{"compound": "PtHfSi", "space_group": "#62", "system": "Pt_Si⁰ defect, supercell size: 24 atoms, reference: pure elements", "method": "PET-MAD-S 1.6 (machine-learned potential)", "formation energy [eV]": 0.55}